First-principles data

r2SCAN+rVV10 gives a nanosheet of Pt1 S3 Se3 Sn2 in Cm (2L) an average nearest-neighbor distance ⟨d$_{NN}$⟩ of 2.518 angstrom, an out-of-plane distance between the outermost atoms of 9.137 angstrom and a mean layer spacing of 5.940 angstrom.
PBEsol gives the (111) surface of Au in Fm-3m (7.1 Å film) an average nearest-neighbor distance ⟨d$_{NN}$⟩ of 2.901 angstrom, a distance between the top and bottom atomic planes of the slab of 4.736 angstrom and a minimum interatomic distance of 2.901 angstrom.
rev-vdW-DF2 predicts that a nanosheet of C (carbon) in R$\bar{3}$m (5L) has an average nearest-neighbor distance ⟨d$_{NN}$⟩ of 1.423 angstrom, an out-of-plane distance between the outermost atoms of 13.65 angstrom and a mean layer spacing of 3.413 angstrom.
PBE gives the (100) surface of Al1 Ga1 in Aem2 (18.3 Å thick film) an average nearest-neighbor distance ⟨d$_{NN}$⟩ of 2.554 angstrom, a distance between the top and bottom atomic planes of the slab of 16.21 angstrom and a minimum interatomic distance of 2.542 angstrom.
PBEsol predicts that the (100) surface of Ga3N2As in Imm2 (6.9 Å film) has an average nearest-neighbor distance ⟨d$_{NN}$⟩ of 1.984 angstrom, a distance between the top and bottom atomic planes of the slab of 6.417 angstrom and a minimum interatomic distance of 1.864 angstrom.
r2SCAN predicts that the (100) surface of Mg4 O5 Zn1 in C2/m (8.6 Å thick film) has an average nearest-neighbor distance ⟨d$_{NN}$⟩ of 1.957 angstrom, a distance between the top and bottom atomic planes of the slab of 7.667 angstrom and a minimum interatomic distance of 1.863 angstrom.
PBEsol predicts that the (111) surface of LaB$_{6}$ (lanthanum hexaboride) in Pm$\bar{3}$m (9.5 Å thick film) has an average nearest-neighbor distance ⟨d$_{NN}$⟩ of 1.828 angstrom, a distance between the top and bottom atomic planes of the slab of 7.865 angstrom and a minimum interatomic distance of 1.615 angstrom.
r2SCAN gives the (100) surface of Pb1 Se1 Sn1 Te1 in P4/nmm (8.8 Å thick film) an average nearest-neighbor distance ⟨d$_{NN}$⟩ of 2.892 angstrom, a distance between the top and bottom atomic planes of the slab of 7.011 angstrom and a minimum interatomic distance of 2.813 angstrom.
PBE gives the (110) surface of CoPtAl2 in P4/mmm (6.4 Å film) an average nearest-neighbor distance ⟨d$_{NN}$⟩ of 2.512 angstrom, a distance between the top and bottom atomic planes of the slab of 4.382 angstrom and a minimum interatomic distance of 2.409 angstrom.
PBE predicts that the (11-20) surface of InAlPAs in P3m1 (4.1 Å film) has an average nearest-neighbor distance ⟨d$_{NN}$⟩ of 2.402 angstrom, a distance between the top and bottom atomic planes of the slab of 2.891 angstrom and a minimum interatomic distance of 2.316 angstrom.
r2SCAN predicts that the (001) surface of Rh1 Ru2 in C2/m (18.4 Å thick film) has an average nearest-neighbor distance ⟨d$_{NN}$⟩ of 2.619 angstrom, a distance between the top and bottom atomic planes of the slab of 16.70 angstrom and a minimum interatomic distance of 2.572 angstrom.
PBEsol predicts that the (10$\bar{1}$0) surface of Al3 Pt2 in P$\bar{3}$m1 (7.3 Å thick film) has an average nearest-neighbor distance ⟨d$_{NN}$⟩ of 2.467 angstrom, a distance between the top and bottom atomic planes of the slab of 5.810 angstrom and a minimum interatomic distance of 2.425 angstrom.